Calculated properties

Crystal; Symmetry; System; Method; Remark; Result
β-Si3N4(0001) with 6.0 NH2 and 6.0 NH per nm²; -; band of the symmetric N-H stretch of NH2 bonded to Si (one mode per cell) at the reacting site after the step N-HfCl(NH2)2* + NH3 → N-Hf(NH2)3* + HCl (earlier: HfCl4 binds at N-H and loses Cl as HCl, then NH3 replaces the grafted group's Cl with NH2, releasing HCl (twice)), 1.5 nm² cell; PBEsol; the product may have lower forms; avg. bond length (stretching bonds) 1.025 Å
intermetallic PtAl2; Fm-3m, no. 225; fluorite-type structure, in shear on (111) along [-1-12], other stresses relaxed; r2SCAN; past the first instability in r2SCAN; lowest vibrational frequency of a small supercell strained 10.5% in shear (rigid translations removed, imaginary shown as negative) -1.15 THz
amorphous ternary oxide containing indium and gallium in a mole ratio of 1 to 1; -; "Ga atom (neighbours O at 1.84, 1.88 and 1.92 Å; H at 1.55 Å; nearest metal In at 3.02 Å; 1.55 Å from the defect) at interstitial H (charge -1; as H on metal; nearest metals Ga at 1.5 Å, In at 2.3 Å, Ga at 3.2 Å, In at 3.3 Å and Ga at 3.3 Å)"; r2SCAN ΔSCF; "not checked against measurements; a learned potential made the glass; usually not the lowest form at this charge; without the cell's charged background, about 0.2 eV higher per unit of positive charge"; EB(Ga 2p) − ⟨EB(Ga 2p, defect-free film)⟩ -0.05 eV
clean (0001) face of Al2O3 in the alpha phase; -; "surface O atom (bonded to W of the adsorbate; 4.6 Å above the adsorbate-free surface's top heavy atom) beside reacted WCl6 (split into Cl5OW (with O from the slab, on Al) and Cl (on Al)), coverage 0.73 per nm²"; r2SCAN on r2SCAN+rVV10 geometries; "other products may be lower; less sure, as electrons probably drifted into a level that the hole pulls down"; final-state partial charge on O from Bader analysis, including the charge of the core hole -0.47 e
gaseous Ti(NMe2)3(O2CH)⁻; -; doublet, anion of: tris(dimethylamido)(formato)titanium; ωB97X-D3(BJ); -; "Hirshfeld atomic charge of Ti 0.43 e; Hirshfeld fragment charge of each dimethylamide ligand -0.34 e; Hirshfeld charge of the formato ligand -0.40 e; Hirshfeld spin population ρ_spin(Ti) 0.90; Hirshfeld spin population per dimethylamido ligand 0.04; Hirshfeld spin population on the formato ligand 0.03"
amorphous In-Ga-Zn-O (In:Ga:Zn = 3:2:1); -; "O atom (bonded to 1 Ga and 2 Zn; 3.01 Å from the defect) at interstitial H (charge -1; as H on metal; nearest metals Zn at 1.6 Å, In at 1.9 Å, In at 2.8 Å, Ga at 3.1 Å and In at 3.4 Å)"; LAK on r2SCAN geometries; "such values missed their lab check; a learned potential made the glass; usually not the lowest form at this charge; includes a lasting rearrangement of the glass"; ¹⁷O quadrupolar coupling constant C_Q 3.91 MHz
amorphous In-Ga oxide (In:Ga = 1:2); -; "O atom (bonded to 3 Ga; 3.58 Å from the defect) at interstitial H (charge +1; as a hydroxyl; nearest metals Ga at 2.3 Å, Ga at 2.7 Å, In at 2.7 Å, Ga at 2.8 Å and Ga at 2.9 Å)"; HSE06 on r2SCAN geometries; "such values missed their lab check; a learned potential made the glass; includes a lasting rearrangement of the glass"; ¹⁷O quadrupolar coupling constant C_Q -5.16 MHz
aqueous cleavage of the Si-O bond of Si(OH)3-OAs(OH)2 (a cluster model of arsenic-doped oxide) by water (helped by NH3); -; 3 further explicit waters, etchant at 1 mol/L, associative path; ωB97M-V/SMD//B3LYP-D4; this method missed its lab check; "ΔG of the reactant complex vs. separated reactants (25 °C) 14.6 kJ/mol; Gibbs free energy difference ΔG at 25 °C of transition state 1 (Si-O formation accompanied by H transfer) with respect to the sum of the isolated reactants 63.0 kJ/mol; ΔG(INT) vs. separated reactants (adduct, 25 °C) 41.6 kJ/mol; ΔG_TS2 relative to the free reactants (Si-O breaking, T = 25 °C) 53.9 kJ/mol; relative free energy of the product complex (PC) at 25 °C, with the sum of the isolated reactants set to zero 19.0 kJ/mol"
wurtzite AlN; -; B–Li complex (B_Al–Li_Al), charge -1, spin 1/2, about C1 symmetry, nucleus: Al with 4 N at 1.88 to 1.93 Å, 4.31 Å from the atom with the most spin; PBEsol on HSE06 geometries; the isotropic part lacks core polarization; "a_iso(²⁷Al) 6.61 MHz; ²⁷Al dipolar hyperfine coupling b (A∥ = a_iso + 2b) 3.29 MHz"
extra H atom at an interstitial site near the amorphous HfO2/amorphous In2O3 interface; -; 3.4 Å into the amorphous HfO2 from interface 1, bonded to 1 O at charge +1, bonded to 2 Hf at charge -1, Fermi level at the VBM of amorphous In2O3, against H2 molecules; r2SCAN; "one site in one model; not checked against measurements"; defect formation energy E_f for q = 0 2.38 eV
Hf0.5Zr0.5O2/SiO2 gate stack on Si(001); -; "interstitial H (charge -1; 7.4 Å into the Si from the Si/SiO2 interface at the channel's lower face; nearest its centre are H at 0.0 Å, Si at 1.7 Å and Si at 2.4 Å) in a stack"; PBEsol on HSE06 geometries; "atoms' shifts narrowly missed their lab check; one small model of the interface"; "defect-induced initial-state ΔEB(Si 2p) for one atom at a distance of 1.7 Å from the defect center -0.40 eV; defect-induced initial-state ΔEB(Si 2p) for one atom at a distance of 2.4 Å from the defect center -0.31 eV; mean initial-state Si 2p core-level shift (CLS) in binding energy due to the defect for 2 atoms at 2.5 Å from its centre -0.28 eV; defect-induced initial-state ΔEB(Si 2p) for one atom at a distance of 2.6 Å from the defect center -0.40 eV; mean initial-state Si 2p core-level shift (CLS) in binding energy due to the defect for 2 atoms at 2.7 Å from its centre -0.34 eV; defect-induced initial-state ΔEB(Si 2p) for one atom at a distance of 2.8 Å from the defect center -0.22 eV"
amorphous ternary oxide containing indium and gallium in a mole ratio of 2 to 1; -; "O atom (neighbours Ga at 1.84 Å (which has 4 O), In at 2.12 Å (6 O), In at 2.15 Å (5 O); 3.04 Å from the defect) at interstitial H (charge -1; as H on metal; nearest metals In at 1.7 Å, In at 2.7 Å, In at 2.9 Å, In at 3.3 Å and In at 3.4 Å)"; r2SCAN; "not checked against measurements; a learned potential made the glass; usually not the lowest form at this charge; includes a lasting rearrangement of the glass; without the cell's charged background, about 0.2 eV higher per unit of positive charge; with the core hole its sign may differ"; "initial-state O 1s binding energy relative to the average for oxygen in the defect-free film -0.18 eV; initial-state O 1s core-level binding energy shift relative to the same atom in the defect-free structure -0.44 eV"
shorted thin-film capacitor of wurtzite-structured Al0.86B0.14N(0001) with V-terminated VN(111) as top and bottom electrodes; -; 8 cation planes thick, ordered alloy with zigzag chains of the rarer cation, rock-salt VN strained to fit the film, single domain; PBEsol on r2SCAN+rVV10 geometries; "not checked against measurements; an interface reacted; sensitive to spin"; out-of-plane electric field Ez inside the film (negative if antiparallel to P) 1.2 MV/cm
wurtzite GaN; P6_3mc, no. 186; Pt at an interstitial site (Pt_i), charge +4, atom: Ga with 4 N at 1.82 to 2.19 Å, 1 Pt at 2.45 Å and 1 Ga at 2.61 Å, 2.5 Å from the defect; r2SCAN ΔSCF; such values missed their lab check, which had only other elements; "change in gallium 2p binding energy from its perfect-crystal value 2.49 eV; Ga 2p BE shift due to initial-state effects, relative to the perfect lattice 2.66 eV; final-state contribution to the Ga 2p core-level shift relative to the perfect crystal -0.17 eV"
aqueous conversion of [Ce(H2PO4)3(H2O)6] (tricapped trigonal prismatic, doublet, ligand bound by 3 phosphoryl O, protonated at phosphoryl O ×6) to [Ce(H2PO4)3(H2O)4] (pentagonal bipyramidal, doublet, ligand bound by 3 phosphoryl O, protonated at phosphoryl O ×6); -; "balanced by liquid water; ligand, in any protonation state: phosphate"; PBE0-D3(BJ)/SMD//B3LYP-D4 with no outer waters; not checked against measurements; ΔG° at 25 °C 6.6 kJ/mol
reaction SiH3SiH2* → SiH3* + SiH2* on Si-terminated IrSi(011) (axes b < a < c) precovered with 10.2 F per nm²; -; 1.57 nm² cell; harmonic transition-state theory on optB88-vdW//rev-vdW-DF2; "the same calculation in rev-vdW-DF2 missed its lab check on clean surfaces' barriers; the surface itself rearranges; the layer rearranges into a lower form than its reference; an adsorbed state may be short-lived; the layer has a lower arrangement that the search missed; counts from the reactant's rearranged layer; the top may be too high, as its layer is in a higher form than the reactant's; the search may have missed a lower arrangement of the layer; may include a further rebuilding of the surface; the barrier may be far too high, as the top wasn't joined to the reactant; no saddle, as the path falls straight to the products"; "200 °C forward rate constant, log10(k/s⁻¹) -5.4; 300 °C forward rate constant, log10(k/s⁻¹) -2.4; 400 °C forward rate constant, log10(k/s⁻¹) -0.4"
zinc-blende Si0.5Ge0.5; -; substitutional Pd impurity at the Si site (Pd_Si), an ordered alloy, charge -1, spin 1/2, about C1 symmetry, nucleus: Pd with 4 Ge at 2.39 to 2.42 Å, part of the defect and with the most spin; PBEsol on HSE06 geometries; "transition-metal guests' couplings missed their lab check; not the lowest state that a search found; the ground state is unsure; sensitive to the k-mesh; the orbital term is left out, and may be large"; "isotropic ¹⁰⁵Pd hyperfine coupling a 0.05 MHz; b(¹⁰⁵Pd) [A∥ = a + 2b] -9.33 MHz"
ordered Hf0.5Zr0.5O2; Pc, no. 7; Al–Y complex (Al_Zr–Y_Hf), polar orthorhombic phase, Hf and Zr in alternate (001) planes, charge 0; r2SCAN; -; "Bader charge on a single O atom at 1.3 Å from the defect centre -1.45 e; Bader charge on a single O atom at 1.4 Å from the defect centre -0.82 e; Bader charge on a single O atom at 2.0 Å from the defect centre -0.79 e; partial charge q from Bader analysis of one O atom 2.7 Å away from the defect center, the lower in signed value of 2 types there -1.42 e; O Bader charge averaged over 2 atoms of the type with the higher signed value among 2 types 2.7 Å from the defect center -1.33 e; Bader charge on a single O atom at 3.0 Å from the defect centre -1.36 e"
the aqueous cleavage of the Si-N bond of SiF3-N(SiH3)2 (a cluster model of silicon nitride) by H3PO4; -; 1 further explicit water, etchant at 1 mol/L, associative path; ωB97M-V/SMD//B3LYP-D4; this method missed its lab check; electronic energy of the post-reaction complex with respect to the separated reactants -84.3 kJ/mol
CH2 adsorbed on Mo(110) precovered with 1.1 PhMe per nm²; -; 1.75 nm² cell; rev-vdW-DF2; -; "adsorbate net charge from Bader charge analysis -0.82 e; work function change upon adsorption, ΔΦ -0.07 eV; highest harmonic wavenumber of the adsorbate 2943 cm⁻¹"
zinc-blende CdTe; F-43m, no. 216; substitutional Ge impurity at the Te site (Ge_Te); HSE06; "spin-orbit coupling matters here, and is left out; a charge may not be stable"; "E(4+/2+) - E_VBM 0.07 eV; E_CBM - E(4+/2+) 1.50 eV; E(−/2−) - E_VBM 1.29 eV; E_CBM - E(−/2−) 0.29 eV"
uncovered (110) surface of TiO2 with the rutile structure; -; ordered monolayer of the alcohol C8H18O (R-OH → RO* + H*, R = octyl, H* on a surface anion), 3.49 molecules per nm², 2 per cell; optB88-vdW on rev-vdW-DF2 geometries; "not checked against measurements; sensitive to the slab's thickness; protons moved, so the layer isn't quite the equation's product"; grafting energy per molecule from the vapour onto the ungrafted surface (favourable when negative) -2.15 eV
monoclinic O2Zr; -; Nb–Si complex (Nb_Zr–Si_Zr), charge 0, spin 1/2, about C1 symmetry, nucleus: Zr with 7 O at 2.03 to 2.36 Å, 3.5 Å from the atom with the most spin; HSE06; not checked against measurements; "⁹¹Zr nuclear quadrupole coupling constant (NQCC) -52.1 MHz; electric field gradient asymmetry parameter 0.67"
N* on α-cristobalite SiO2(101) with an OCH3 density of 4.9 nm⁻²; -; coverage 0.61 per nm², reacted: NH2 (with H2 from the surface, on C); RPBE-D3//r2SCAN+rVV10; "not checked against measurements; other products may be lower"; reactive adsorption energy relative to the gas-phase molecule (negative = exothermic) -3.42 eV